Computed values

Formula  Symmetry  Theory  Result
Ga4GeS4  Pa-3, no. 205  r²SCAN  mean Bader charge on gallium atoms 1.00 e; mean Bader charge on germanium atoms -0.29 e; mean Bader charge on sulfur atoms -0.93 e
Sn2ZnPdBa  I-4m2, no. 119  r²SCAN  mean Bader charge on barium atoms 1.26 e; mean Bader charge on palladium atoms -0.74 e; mean Bader charge on zinc atoms 0.00 e; mean Bader charge on tin atoms -0.26 e
C10H10O7  P-1  r²SCAN+rVV10  mean Bader charge on carbon atoms 0.54 e; mean Bader charge on hydrogen atoms 0.32 e; mean Bader charge on oxygen atoms -1.23 e
Sn2RuMg  Cmcm, no. 63  r²SCAN  mean Bader charge on magnesium atoms 1.56 e; mean Bader charge on ruthenium atoms -1.31 e; mean Bader charge on tin atoms -0.12 e
GdFeO3-type TiYO3  -  r²SCAN+U  mean Bader charge on yttrium atoms 2.22 e; mean Bader charge on titanium atoms 2.03 e; mean Bader charge on oxygen atoms -1.42 e
GaLiNa2Br4  Imma, no. 74  r²SCAN+rVV10  mean Bader charge on sodium atoms 0.87 e; mean Bader charge on lithium atoms 0.93 e; mean Bader charge on gallium atoms 0.65 e; mean Bader charge on bromine atoms -0.83 e
AlNi14Fe  Amm2, no. 38  r²SCAN  mean Bader charge on iron atoms 0.16 e; mean Bader charge on nickel atoms -0.16 e; mean Bader charge on aluminum atoms 2.03 e
Fe2O5P  Pnma, no. 62  r²SCAN+U  mean Bader charge on iron atoms 1.75 e; mean Bader charge on phosphorus atoms 3.90 e; mean Bader charge on oxygen atoms -1.48 e
C12H13NO4  P-1  r²SCAN+rVV10  mean Bader charge on carbon atoms 0.41 e; mean Bader charge on hydrogen atoms 0.10 e; mean Bader charge on oxygen atoms -1.20 e; mean Bader charge on nitrogen atoms -1.33 e
Bi5Se5S2  C2/m, no. 12  r²SCAN+rVV10  mean Bader charge on bismuth atoms 1.15 e; mean Bader charge on selenium atoms -0.79 e; mean Bader charge on sulfur atoms -0.90 e
InCsO  Cmce, no. 64  r²SCAN+rVV10  mean Bader charge on cesium atoms 0.77 e; mean Bader charge on indium atoms 0.56 e; mean Bader charge on oxygen atoms -1.33 e
AlNiSc  Pnma, no. 62  r²SCAN  mean Bader charge on scandium atoms 1.51 e; mean Bader charge on nickel atoms -2.57 e; mean Bader charge on aluminum atoms 1.06 e
Mo3TlFr2F12  R-3m, no. 166  r²SCAN+U  mean Bader charge on francium atoms 0.96 e; mean Bader charge on thallium atoms 0.89 e; mean Bader charge on molybdenum atoms 2.18 e; mean Bader charge on fluorine atoms -0.78 e
InPdTi  Cmcm, no. 63  r²SCAN  mean Bader charge on titanium atoms 1.14 e; mean Bader charge on palladium atoms -0.93 e; mean Bader charge on indium atoms -0.21 e
K3MoF6  Fm-3m  r²SCAN+U  mean Bader charge on potassium atoms 0.91 e; mean Bader charge on molybdenum atoms 2.14 e; mean Bader charge on fluorine atoms -0.81 e
CuBiKCl6  C2, no. 5  r²SCAN+U+rVV10  mean Bader charge on potassium atoms 0.88 e; mean Bader charge on bismuth atoms 1.76 e; mean Bader charge on copper atoms 1.05 e; mean Bader charge on chlorine atoms -0.61 e